{"compound": "AlN", "space_group": "#186", "system": "ordered alloy with magnesium at a site fraction x = 1/8 on the aluminum sublattice, wurtzite, charge-neutral Al7MgN8 supercell, space group P3m1, (10-10)[-12-10] shear, other stress components relaxed", "method": "r²SCAN", "interatomic distance of the most elongated Al-N neighbor pair at 0% applied shear strain [Å]": 1.870, "interatomic distance of the most elongated Al-N neighbor pair at 1.4% applied shear strain [Å]": 1.885, "interatomic distance of the most elongated Al-N neighbor pair at 3.5% applied shear strain [Å]": 1.896, "interatomic distance of the most elongated Al-N neighbor pair at 7% applied shear strain [Å]": 1.909, "interatomic distance of the most elongated Al-N neighbor pair at 10.5% applied shear strain [Å]": 1.920, "interatomic distance of the most elongated Al-N neighbor pair at 14% applied shear strain [Å]": 1.930}
{"compound": "reaction MoO2(CH3C(O)CC(CH3)O)(acac)* → MoO2(acac)* + CH3C(O)CC(CH3)O* on Mo(110)", "system": "acac: acetylacetonate", "method": "harmonic transition-state theory on r2SCAN+rVV10//rev-vdW-DF2", "remark": "the same calculation in rev-vdW-DF2 missed its lab check on barriers; close to its periodic image, so may depend on the cell's size; the barrier may be too low, as DFT didn't follow the whole path; the barrier may be far too high, as the path may not begin at the reactant's lowest pose", "log10 kf(200 °C) in s⁻¹": 3.7, "log10 kf(300 °C) in s⁻¹": 5.4, "log10 kf(400 °C) in s⁻¹": 6.6}
{"compound": "WGe2", "space_group": "#62", "system": "relaxed using the r2SCAN functional, b the shortest axis and c the longest", "method": "HSE06", "ballistic conductance per unit area across the (001) plane [×10¹⁵ S/m²]": 0.0731, "ballistic conductance per unit area across the (100) plane [×10¹⁵ S/m²]": 0.0689, "ballistic conductance per unit area across the (010) plane [×10¹⁵ S/m²]": 0.0855, "ballistic conductance per unit area across the (110) plane [×10¹⁵ S/m²]": 0.0827, "ballistic conductance per unit area across the (101) plane [×10¹⁵ S/m²]": 0.0744, "ballistic conductance per unit area across the (011) plane [×10¹⁵ S/m²]": 0.0851}
{"compound": "α-cristobalite SiO2(101) with 4.9 single silanols per nm²", "system": "band of the O-H stretch of hydrogen-bonded OH bonded to Si (the lower in wavenumber of 2 such; one mode per cell) at the reacting site after the step O-H* + Hf(OMe)4 → O-Hf(OMe)3* + MeOH, 1.6 nm² cell", "method": "rev-vdW-DF2", "remark": "not checked against measurements; the product may have lower forms", "IR intensity per cell with the field normal to the surface [km/mol]": 170}
{"compound": "β-Si3N4(10-10) with 4.5 NH2/nm² and 4.5 NH/nm²", "system": "band of the N-H stretch of NH bonded to two Si (6 modes per cell), simulation cell of 1.3 nm²", "method": "rev-vdW-DF2", "remark": "not checked against measurements", "IR intensity per cell with the field normal to the surface [km/mol]": 19}
{"compound": "gas-phase dissociative electron attachment e⁻ + acac → CH3C(O)CHCO + CH3⁻", "system": "parent molecule: the neutral radical of the acetylacetonato ligand", "method": "CCSD(T)//ωB97X-D3(BJ)", "remark": "not checked against measurements", "thermodynamic energy threshold E_thr at 0 K [eV]": 1.16}
{"compound": "[Cu(C4H5O6)(H2O)5]⁺ in aqueous solution", "system": "octahedral, doublet, ligand bound by 1 carboxyl O, protonated at alcohol O ×2 and carboxyl O; ligand, in any protonation state: L-tartrate", "method": "B3LYP-D4/C-PCM with no outer waters", "O–H distance for the bond involving the most positive hydrogen atom [Å]": 0.972, "zero-point energy correction [kJ mol⁻¹]": 596.9, "number of atoms coordinated to Cu": 6}
{"compound": "diamond (C)", "system": "substitutional Re (Re_C), most stable configuration of each charge state", "method": "r²SCAN", "(-/0) charge transition level above the VBM [eV]": 2.66, "pressure coefficient of ε(0/-1) − EV [meV/GPa]": 1, "pressure coefficient of EC − ε(0/-1) [meV/GPa]": 4}
{"compound": "O atom loss from gaseous RuOF3 to form RuF3", "method": "PBE0-D3(BJ)//ωB97X-D3(BJ)", "remark": "not checked against measurements", "bond dissociation energy (BDE) at 0 K [eV]": 3.82}
{"compound": "aqueous-phase reaction of OH⁻ with GeH2(OH)-GeH3 (Ge cluster model) that breaks the Ge-Ge bond", "system": "microsolvated by 3 extra waters, 1 mol/L etchant, associative route", "method": "PBE0-D3(BJ)/SMD//B3LYP-D4", "remark": "this method missed its lab check; ωB97M-V's barriers for Ge and SiGe are far above those from measured etch rates", "Gibbs energy of activation at 25 °C taken as the largest increase from the reactants or any preceding minimum [kJ mol⁻¹]": 75.3, "log10 k (Eyring, per bond, k in s⁻¹, 25 °C, 1 M etchant)": -0.4}
{"compound": "O3 on chlorinated r-TiO2(110) with terminal and bridging Cl densities of 2.6 and 2.6 nm⁻²", "system": "undissociated, 0.87 molecules/nm²", "method": "ωB97M-V//r2SCAN+rVV10", "remark": "not checked against measurements; depends on the slab's thickness", "adsorption energy (negative if bound) [eV]": -0.67}
{"compound": "5-atom iridium nucleus on the surface of monolayer MoTe2", "system": "lowest-energy geometry found, no chemical reaction with the support", "method": "r2SCAN+rVV10", "remark": "this method missed its lab check", "energy gain per atom on clustering of isolated adatoms (positive if clustering is favourable) [eV]": 1.30, "E_form per atom (vs. bulk metal) [eV]": 2.84, "binding energy per atom relative to free atoms (positive = bound) [eV]": 4.74}
{"compound": "bare W(110) versus amorphous SiO2 with 4.1 OH per nm²", "system": "initial uptake of HfCl4 after the inhibitor dichlorodimethylsilane (100 Pa; a full layer wherever it stays), precursor at 10 Pa", "method": "transition-state theory on rev-vdW-DF2//r2SCAN+rVV10 (no better than guessing on published processes)", "remark": "this method missed its lab check on sticking probabilities; first steps on ideal surfaces, not a film's selectivity; one patch of a glass that a learned potential made; the limits are for a further step that takes 1 s or no time; the slab has a lower form; this approach missed its lab check on selectivity; uptake on W(110) is rough", "lower limit of log10 r_uptake(W(110)) − log10 r_uptake(SiO2) at 150 °C": -10.7, "lower limit of log10 r_uptake(W(110)) − log10 r_uptake(SiO2) at 250 °C": -11.7, "lower limit of log10 r_uptake(W(110)) − log10 r_uptake(SiO2) at 350 °C": -12.0, "upper limit of the log10 uptake-rate ratio W(110)/SiO2 at 150 °C": 0.0, "upper limit of the log10 uptake-rate ratio W(110)/SiO2 at 250 °C": 0.3, "upper limit of the log10 uptake-rate ratio W(110)/SiO2 at 350 °C": 0.4}
{"compound": "GaN", "space_group": "P63mc", "system": "interstitial Ni at the threading mixed (a+c) dislocation, Burgers vector 1/3⟨11-23⟩, line along [0001], glide plane (1-100), lowest core structure found, one defect per 10.4 Å of line", "method": "HSE06 on r2SCAN geometries", "remark": "not checked against measurements", "stable q (core site, EF − EV = Eg/2) [e]": 1, "most stable charge state in the bulk with the Fermi level at mid-gap [e]": 1, "Fermi level above the bulk VBM at which the defect at the core changes between charge states +2 and +1 [eV]": 1.13, "Fermi level above the bulk VBM at which the defect at the core changes between charge states +1 and 0 [eV]": 1.79, "Fermi level above the bulk VBM at which the defect at the core changes between charge states 0 and -1 [eV]": 2.37, "+2/+1 charge-state transition energy in the bulk crystal, away from the dislocation, referenced to the bulk valence band edge [eV]": 1.30}
{"compound": "Hf(OiPr)4 adsorbed on Si(100)-(2×1), with one OH and one H on each dimer, and every OH on the same side of the row", "system": "undissociated, 0.42 molecules/nm²", "method": "r2SCAN+rVV10", "remark": "not checked against measurements; counts from the monomer, though the vapour can be largely dimers", "adsorption energy (negative if bound) [eV]": -1.44}
{"compound": "Nd-doped wurtzite AlN with Nd on 25% of cation sites", "system": "σ = 0, Al36Nd12N48 SQS (one configuration), homogeneous P reversal, wurtzite → h-BN-like → inverted wurtzite", "method": "r2SCAN+rVV10", "mean distance moved by the anions relative to the cations [Å]": 1.198, "path-averaged dynamical charge of the anion [e]": -2.96}